r2SCAN predicts that an extra F atom in amorphous TiSi (in one cell, at the highest saddle of the easiest endless path, with nearby atoms Ti 2.10, Ti 2.12, Ti 2.19, Si 2.28 Å away, without zero-point energy) (remark: not checked against measurements; a most stable site has a host atom moved to another place, and a lower one may have been missed; for H in metallic glasses such barriers are mostly above the measured ones; a learned potential made the glass) has a diffusivity activation energy (Ea) of 2.02 eV.
r2SCAN gives an additional O atom in a-Ta2N (avg. over cells, w/o ZPE) (remark: not checked against measurements; the glass itself settled at a site, which makes this unsure; a most stable site has a host atom moved to another place, and a lower one may have been missed; for H in metallic glasses such barriers are mostly above the measured ones; a learned potential made the glass) a diffusivity activation energy (Ea) of 2.10 eV.
r2SCAN predicts that an additional C atom in a-TaN (avg. over cells, w/o ZPE) (remark: not checked against measurements; a most stable site has a host atom moved to another place, and a lower one may have been missed; leaves out a cell with no converged saddle; for H in metallic glasses such barriers are mostly above the measured ones; a learned potential made the glass) has a diffusivity activation energy (Ea) of 3.83 eV.
PBEsol on rescaled r2SCAN geometries predicts that an extra C atom in amorphous Ta36Si14N50 (in one cell, at the highest saddle of the easiest endless path, with nearby atoms N 1.42, Si 1.83, Ta 2.10, Ta 2.11, Ta 2.26 Å away, without zero-point energy) (remark: not checked against measurements; the glass itself settled at a site, which makes this unsure; for H in metallic glasses such barriers are mostly above the measured ones; a learned potential made the glass) has a diffusivity activation energy (Ea) of 2.69 eV.
r2SCAN gives an additional Cl atom in a-TaN (avg. over cells, w/o ZPE) (remark: not checked against measurements; an unconverged hop may be higher; a most stable site has a host atom moved to another place, and a lower one may have been missed; the glass itself settled at a site, which makes this unsure; the glass itself settled at a saddle, which makes this unsure; leaves out a cell with no converged saddle; for H in metallic glasses such barriers are mostly above the measured ones; a learned potential made the glass) a diffusivity activation energy (Ea) of 4.66 eV.